First-principles data

## 3C-SiC (space group #216), H–vacancy defect pair (H_i–v_Si), 3C polytype, charge -1, spin 1, about C3v symmetry, nucleus: C with 1 H at 1.10 Å and 3 Si at 1.86 Å, 3.31 Å from the atom with the most spin
r²SCAN on HSE06 geometries results
remark: in a test radical the isotropic part was over 25% off the all-electron value
isotropic ¹³C hyperfine coupling a: -4.82 MHz
axial ¹³C hyperfine coupling b (A∥ = a + 2b): -0.05 MHz

## cubic C (space group #227), nitrogen-vacancy (NV) center (VC–NC), charge -2, spin 1/2, about Cs symmetry, nucleus: C with 4 C at 1.54 to 1.56 Å, 2.46 Å from the atom with the most spin, mean of 2 alike
HSE results
isotropic ¹³C hyperfine coupling a: 25.8 MHz
axial ¹³C hyperfine coupling b (A∥ = a + 2b): 3.05 MHz
net spin on the atom (in its Voronoi cell): 0.025 electrons
net s spin on the atom (in its PAW sphere): 0.004 electrons
net p spin on the atom (in its PAW sphere): 0.014 electrons